Simulation summary

(310) cleavage of RuAl (ruthenium aluminide) (Pm-3m) (cut between atomic planes 0.94 Å apart, with Ru and Al outermost on both sides) was studied in r2SCAN (remark: r2SCAN probably overstates the clean faces' magnetism), where its maximum local magnetic moment at a rigid opening of 3.6 Å equals 1.08 μ_B and its largest site magnetic moment with the two halves moved rigidly far apart equals 1.06 μ_B.
N on O's site in amorphous In-Ga oxide (In:Ga = 1:1) (at an O site originally bonded to Ga at 1.90 Å, Ga at 1.92 Å, In at 2.24 Å, Fermi level at the conduction band minimum, against ½N2 and ½O2) was studied in r2SCAN (remark: a learned potential made the glass; not checked against measurements, and a related check on crystals missed; one site in one model; may include the glass's own relaxation), where its E^f (q = -1) equals 3.62 eV.
[Zn(H2O)6]²⁺ + CH4N2O ⇌ [Zn(CH4N2O)(H2O)5]²⁺ + H2O in water (ligand, in any protonation state: urea) was studied in r2SCAN-D4/SMD//B3LYP-D4 with no outer waters (remark: the same calculation in ωB97M-V/SMD missed its lab check; the method's mean absolute error on like measurements is 8.8 log units), where its log10 K_assoc at T = 25 °C equals 0.4.
the sixth transition state in the aqueous cleavage of the Si-N bond of Si(NH2)3-N(CH3)SiH3 (a cluster model of SiCN) by water (helped by H3PO4) (3 further explicit waters, etchant at 1 mol/L, associative path; at this point: Si-O breaks) was studied in ωB97M-V/SMD//B3LYP-D4, where its Wiberg bond order (WBO) of the silicon–nitrogen bond to the leaving group equals 0.78, its intrinsic atomic orbital partial charge on the central silicon atom equals 1.75 e and its leaving-nitrogen IAO charge equals -1.02 e.